| compound | case | theory | remark | ¹⁷O quadrupolar coupling constant C_Q [MHz] |
|---|---|---|---|---|
| amorphous InGaZnO4 of low density (4.75 g/cm³) | O atom (bonded to 2 In and 1 Zn; 3.41 Å from the defect) at interstitial H (charge -1; as H on metal; nearest metals In at 1.8 Å, Ga at 2.7 Å, Zn at 2.8 Å, Ga at 3.1 Å and In at 3.3 Å) | LAK on r2SCAN geometries | such values missed their lab check; a learned potential made the glass; usually not the lowest form at this charge | 4.67 |